1. Ni14MoGe (P4/mmm), V_Ni^× (site 2 of 5), 32 atoms/cell: DFT (PBEsol) average outward relaxation of the first-neighbor shell around the defect -0.020 Å, max. displacement of host atoms 0.050 Å
2. GeSi11 (Fmm2), neutral Si vacancy (site 8 of 8), 36-atom cell: r2SCAN meta-GGA average outward relaxation of the first-neighbor shell around the defect -0.153 Å, max. displacement of host atoms 0.315 Å
3. Zr8Ge2C3N3 (P-3m1), V_Ge^×, 48 atoms/cell: r2SCAN meta-GGA average outward relaxation of the first-neighbor shell around the defect -0.040 Å, max. displacement of host atoms 0.088 Å
4. VTi3C2P2 (P3m1), P_C^× (next to 3 Ti and 3 V), 32 atoms/cell: r2SCAN meta-GGA average outward relaxation of the first-neighbor shell around the defect 0.157 Å, max. displacement of host atoms 0.228 Å